Computed values

According to DFT-HSE06, CaBiO2Cl(010) (#11) (4.1 Å thick film) has a surface energy per unit area of 0.5 J/m2. At the HISS level, Rb2NaLaF6(100) (#87) (12.7 Å thick film) (remark: doubtful: it includes the strain energy of another functional's geometry) shows a surface energy per unit area of 0.4 J/m2. At the SCAN+rVV10 level, a manganese-on-titanium substitution (Mn_Ti) (site 5 of 5) in Ti7VSi8 (#47) (1 out of 14) (remark: doubtful: it includes the strain energy of another functional's geometry) shows a substitution energy E_sub of 0.7 eV. At the MACE-MPA-0 (machine-learned potential) level, TaRhCuNi3 (R3m) shows an average volume per atom of 12 Å^3/atom.